Computed values

Ga on Hf's site near the interface of amorphous HfO2 on amorphous InGaZnO4, 5.9 Å into the amorphous HfO2 from interface 2, at a site bonded to 7 O
functional: hybrid DFT (HSE06)
remark: one site in one model; a metastable level; involves a charge at which the stack's own anions bond to each other; this method missed its lab check; includes rebonding
mass-weighted displacement ΔQ between the charge states (+1/0): 4.8 amu^½ Å

hcp Ru(0001) / N-terminated rocksalt TaN(111) (7 atomic planes) / hcp Ru(0001), bottom/middle/top, surface cell ratio 4:3:4, ε_max = 0.3%, in-plane rotation of close-packed rows between adjacent crystals 30° (lower interface), 30° (upper interface)
functional: r2SCAN + Landauer transport
remark: this method missed its lab check on sharp joins of pure metals; an idealized interface; a form of nearly equal energy has another resistance; sensitive to the Fermi level; a layer is distorted or partly rebuilt
specific resistance: 49.3 fΩ m²
mean electron reflection probability: 98.8 %
Landauer conductance per area: 0.02004 ×10¹⁵ S/m²